Calculated properties

Crystal & Symmetry & Functional & Result \\
\hline
SnMnZnO4 & #74 & r2SCAN+U & electron mass (along a) 0.27 m_e; electron mass (along c) 0.28 m_e; electron mass (along b) 0.28 m_e \\
Fe2MgY2 & #127 & r2SCAN meta-GGA & mean Bader charge (Y) 1.40 e; mean Bader charge (Mg) 1.03 e; mean Bader charge (Fe) -1.91 e \\
Hg2NaKBr6 & #148 & HSE06 hybrid DFT & theoretical least direct gap 3.56 eV; theoretical band gap with spin-orbit coupling 3.45 eV; theoretical least direct gap with spin-orbit coupling 3.45 eV \\
C7H7BrN2O & #2 & r2SCAN+rVV10 & formation energy -0.21 eV/atom \\
Zr2CoIrSb2 & Pm & r2SCAN meta-GGA & bulk over shear modulus 1.92; longitudinal sound speed 5.24 km/s; transverse sound speed 2.90 km/s; mean sound speed 3.23 km/s; Debye temperature 355 K; minimum lattice thermal conductivity 0.84 W/(m K) \\
PdFe2Zr3 & #123 & r2SCAN meta-GGA & theoretical band gap 0.00 eV \\
BaLa5Zn6 & Cmmm & r2SCAN meta-GGA & resistivity times mean free path along worst axis 18.9 ×10⁻¹⁶ Ω m²; spin polarisation of current 2 % \\
RaLiP & #62 & r2SCAN+rVV10 & electrons per atom (filled shells, P 3p) 4.9; band centre from the valence band top (filled shells, P 3p) -1.00 eV \\
Ta7B4C4 & Immm & r2SCAN meta-GGA & bulk modulus 321 GPa \\
Li4TiF7 & Imm2 & r2SCAN+U & volume 12.1 Å³/atom \\
Zn2PuP2 & #164 & r2SCAN meta-GGA & formation energy -0.78 eV/atom \\
MnRbSb & #129 & r2SCAN+rVV10 & shear modulus 14.4 GPa; Young's modulus 36.3 GPa; Poisson ratio 0.26; density 4.68 g/cm³; hydrostatic bulk modulus 25.2 GPa; universal anisotropy index 1.3 \\